First-principles data

| crystal | symmetry | observed | method | result |
|---|---|---|---|---|
| IrSb2 | P2_1/c | density = 11.17 g/cm³ (arsenopyrite, 298 K) | r²SCAN+rVV10 | D_calc 10.90 g/cm³; energy relative to competing phases -87 meV per atom; cohesive energy Ec 4.83 eV atom⁻¹ |
| CaMgSnO4 | P2_1/c | - | r2SCAN | D_calc 5.12 g/cm³; energy relative to competing phases 27 meV per atom; cohesive energy Ec 5.24 eV atom⁻¹ |
| ScTi2Ru3 | Cmmm | - | r2SCAN | D_calc 8.19 g/cm³; energy relative to competing phases 11 meV per atom; cohesive energy Ec 6.13 eV atom⁻¹; N(EF) 0.29 per eV per atom |
| Ba3BiN | P63/mmc | - | r2SCAN | D_calc 6.13 g/cm³; energy relative to competing phases -136 meV per atom; cohesive energy Ec 3.68 eV atom⁻¹ |
| Pb3Cu2O4 | P4/mnc | - | r²SCAN+U | D_calc 7.85 g/cm³; energy relative to competing phases 46 meV per atom |
| AcZn2 | P6_3/mmc | - | r2SCAN | D_calc 7.78 g/cm³; energy relative to competing phases 7 meV per atom; cohesive energy Ec 2.48 eV atom⁻¹; N(EF) 0.68 per eV per atom |
| Ag2SiTe3 | Cc | - | r2SCAN | D_calc 5.71 g/cm³; energy relative to competing phases 11 meV per atom; cohesive energy Ec 2.97 eV atom⁻¹ |
| CuAuAs2Te2 | Cc | - | r²SCAN+rVV10 | D_calc 7.69 g/cm³; energy relative to competing phases 34 meV per atom; cohesive energy Ec 3.18 eV atom⁻¹ |
| hexagonal yttrium disilicide | - | density = 4.265 g/cm³ (hexagonal, X-ray) | r2SCAN | D_calc 4.20 g/cm³; energy relative to competing phases 96 meV per atom; cohesive energy Ec 5.03 eV atom⁻¹; N(EF) 0.61 per eV per atom |
| Au3TaTe4 | P-43m | - | r²SCAN+rVV10 | D_calc 8.88 g/cm³; cohesive energy Ec 3.92 eV atom⁻¹ |
| Ti2SiN | P6_3/mmc | - | r2SCAN | D_calc 4.68 g/cm³; cohesive energy Ec 6.02 eV atom⁻¹; N(EF) 0.324 per eV per atom |
| CuAu-ordered Ga0.5Al0.5N | - | - | r2SCAN | D_calc 4.75 g/cm³; energy relative to competing phases 16 meV per atom; cohesive energy Ec 5.13 eV atom⁻¹ |